When dicobalt hexacarbonyl tert-butylacetylene adsorbed on dried amorphous SiO2, with strained, exposed Si and 1.4 free OH per nm² (0.69 intact molecules per nm²) is calculated with RPBE-D3//r2SCAN+rVV10 (remark: the same calculation in r2SCAN+rVV10 missed its lab check; one small patch, and a learned potential made the glass; the surface is metastable, as it has a lower form), the adsorption energy, defined as E(adsorbate/surface) − E(surface) − E(free adsorbate) is -0.68 eV.
We ran ωB97M-V//r2SCAN+rVV10 on HfCl4 adsorbed at a fluorinated α-Al2O3(0001) surface carrying 5.1 singly coordinated and 5.1 bridging F atoms per nm² (0.73 intact molecules per nm²) (remark: not checked against measurements) and found that its adsorption energy, defined as E(adsorbate/surface) − E(surface) − E(free adsorbate) is -1.11 eV.